Q: What does DD-r2SCANH with spin-orbit coupling give for Li4Sn3Se8 (R-3m)?
A: The DD-r²SCANH direct–fundamental gap difference Eg,dir − Eg is 0.05 eV.

Q: What does r2SCAN give for trigonal Zn35CrO36 (P3m1, No. 156)?
A: The highest magnetic moment on any atom is 2.44 μ_B, the spontaneous magnetization is 0.04 T, the abs((N_↑ − N_↓)/(N_↑ + N_↓)) at EF is 66 % and the energy of the lowest non-ferromagnetic order relative to the ferromagnetic state is 12 meV per magnetic atom.

Task: estimate the r2SCAN, from the elastic constants result for tetragonal Li2SrP2 (I4/mmm, No. 139).
Answer: longitudinal elastic wave velocity of the polycrystalline aggregate 6.18 km s⁻¹, polycrystalline shear wave velocity vs 3.96 km s⁻¹ and elastic Debye temperature 488 K

Task: estimate the r2SCAN result for CeAgSb2 (P4/nmm).
Answer: surface energy for the energetically favored orientation and termination 0.74 J/m2

Q: What does r2SCAN give for the (11-3) face of monoclinic Ru2Ir3 (C2/c, No. 15)?
A: The E_vac − EF is 5.26 eV.

Q: What does HSE06 give for Sr3SeO6 (R-3)?
A: The calculated minimum vertical gap between the valence and conduction bands is 4.95 eV.

Task: estimate the r2SCAN+U result for Fe29InO40 (I-4).
Answer: volume per atom 10.9 Å³ per atom

Q: What does r2SCAN give for hexagonal Hf6RuPb2 (P-62m, No. 189)?
A: The volume per atom is 21.7 Å³ per atom.